Simulation summary

Task: estimate the r2SCAN+rVV10 shifted to the HSE06 gap result for NaBaSb in P-62m.
Answer: theoretical onset above band gap 0.09 eV, onset of direct absorption at 10 per μm 2.15 eV, direct absorption at 589 nm 8.7 per μm and efficiency of an ideal solar cell 0.5 μm thick by direct absorption 29.8 %

Task: estimate the r2SCAN shifted to the HSE06 gap result for KCrSe2 in R-3m.
Answer: theoretical onset above band gap 0.57 eV, onset of direct absorption at 10 per μm 2.39 eV, direct absorption at 589 nm 0.00 per μm and efficiency of an ideal solar cell 0.5 μm thick by direct absorption 12.9 %